1. (110) face of silicon with every top atom singly terminated by hydrogen and a subsequent HF loading of 3.2 nm⁻², recoil ejection of SiF3 from the surface, whole SiF3 group kicked along the outward surface normal, 1 Si–Si bond to the surface, group's Si atom 0.97 Å below the topmost atom, 1.25 nm² cell, 0 K: r2SCAN molecular dynamics (remark: not checked against measurements) estimated outward translational kinetic energy of emitted SiF3 far from the surface, given a recoil of 5.712 eV 0.54 eV, estimated outward translational kinetic energy of emitted SiF3 far from the surface, given a recoil of 6.049 eV 1.15 eV